DFT results

Compound & Space group & System & Theory & Remark & Result \\
\hline
SnK2RbSb3 & Cm & (0 1 0) facet, d_slab = 10.8 Å & DFT-LDA & doubtful: it includes the strain energy of another functional's geometry & surface energy 0.41 J/m2 \\
MgLaPd$_{2}$Al & P4/nmm, no. 129 & (100) face, 6.4 Å thick film & r2SCAN+rVV10 & - & work function 3.67 eV \\
ordered In$_{0.75}$Ga$_{0.25}$Se & Pm, no. 6 & freestanding sheet, layer count 1 & HSE06@PBE & doubtful & electron affinity 4.09 eV \\
YScTe$_{3}$ & P2$_{1}$/m, no. 11 & (010) face, 8.4 Å thick film & optPBE-vdW & - & electron affinity 4.79 eV \\
HfRhSi & Pnma, no. 62 & - & r2SCAN+SOC & - & volume 15.6 Å³/atom \\
Sc4In3N7 & Imm2 & C substituting for N (site 3 of 7), 1 in 14 & r2SCAN meta-GGA & - & substitution energy 3.74 eV \\
LaRu$_{2}$B$_{2}$ & Fddd, no. 70 & - & PET-OMAD-S (machine-learned potential) & - & lowest optical phonon at the zone centre (negative if imaginary) -95.64 cm⁻¹ \\
BaZnO$_{2}$ & Pna2$_{1}$, no. 33 & (010) face, 3.7 Å thick film & DFT (PBEsol) & - & ionization energy 3.65 eV \\